Calculated properties

r²SCAN ΔSCF on r²SCAN+rVV10 geometries run on Si(100)-(2×1) with every dimer capped by one NH₂ and one H, the NH₂ groups aligned on one side of the row, Cl atom (no bond to the surface; accepting 2 H bonds from N) of reacted Cl2 (split into Cl (on Si) and Cl (with no bond to the surface)), coverage 0.85 per nm² (remark: not checked against measurements; other products may be lower) finished: Cl 2p3/2 XPS chemical shift referenced to the Cl-bonded Cl atom of gas-phase Cl₂ = -6.99 eV, chlorine 2p3/2 binding energy shift excluding final-state relaxation (measured from Cl bonded to one neighbouring Cl in Cl₂ vapour) = -4.49 eV, ΔBE_final-state(Cl 2p3/2) relative to Cl bonded to Cl in Cl₂(g) = -2.50 eV
ωB97X-D3(BJ) run on gaseous Si(CH2SiMe3)(OMe)3, name: trimethoxy(trimethylsilylmethyl)silane finished: Hirshfeld atomic charge of central Si = 0.51 e, Hirshfeld charge on the trimethylsilylmethyl ligand = -0.07 e, lowest charge on any coordinated methoxy group from Hirshfeld population analysis = -0.15 e, max q_Hirshfeld(OMe ligand) = -0.14 e
r2SCAN run on amorphous In-Zn oxide (In:Zn = 1:1), O atom (bonded to 4 In at 2.17 to 2.32 Å), defect-free, quenched sample 2 (remark: such values missed their lab check; a learned potential made the glass) finished: ¹⁷O quadrupole coupling constant (C_Q) = -0.75 MHz, asymmetry η_Q of the quadrupole coupling tensor = 0.57
ωB97X-D3(BJ) run on gaseous Mg(SH)⁻, singlet, anion of: (sulfanyl)magnesium finished: ZPVE = 0.211 eV
HSE06 run on Al on In's site in free-standing monolayer InSe (remark: a lower bound, as the guest's own compounds aren't counted; not checked against measurements) finished: formation energy in charge state 0, In-rich conditions, with Al in equilibrium with fcc Al = -0.44 eV, formation energy in charge state 0, Se-rich conditions, with Al in equilibrium with fcc Al = -1.74 eV
transition-state theory on r²SCAN+rVV10 run on bare TiN(100), bis(ethylbenzene)molybdenum adsorbed on a full inhibitor layer of acetic acid (bound by AcOH → C2H3O2* + ½ H2; 5.6 per nm²), 1.78 nm² cell, gas at 10 Pa (remark: not checked against measurements; with estimated vibrations) finished: log10 of the fractional coverage of physisorbed or chemisorbed intact molecules in equilibrium with the gas at 250 °C, not counting reactions = -9.7
a collision-limit estimate on PBE0-D3(BJ) run on gas-phase reaction Ti(MeCp)(NEt2)3 → Ti(MeCp)(NEt2)2 + NEt2 (remark: not checked against measurements) finished: upper-limit estimate of log10(k_∞ / s⁻¹) at T = 200 °C = -5.0, upper-limit estimate of log10(k_∞ / s⁻¹) at T = 300 °C = -0.4, upper-limit estimate of log10(k_∞ / s⁻¹) at T = 400 °C = 2.8
ωB97M-V/C-PCM//B3LYP-D4 run on Si-C cleavage by HF₂⁻(aq) in Si(OH)₃-CH₂SiH₃ (cluster model for SiC or SiCO), 2 further explicit waters, etchant at 1 mol/L, associative path (remark: this method missed its lab check) finished: relative Gibbs energy of the pre-reactive complex (25 °C, separated reactants as zero) = 4.9 kJ mol⁻¹, first transition-state free energy referenced to the reactants at infinite separation (silicon–fluorine bond formation, 25 °C) = 54.9 kJ mol⁻¹, Gibbs free energy of the intermediate (adduct) relative to the separated reactants at 25 °C = 34.6 kJ mol⁻¹, ΔG_TS2 relative to the free reactants (Si-C breaking with H transfer, T = 25 °C) = 141.5 kJ mol⁻¹, Gibbs free energy of the product complex relative to the separated reactants at 25 °C = -81.4 kJ mol⁻¹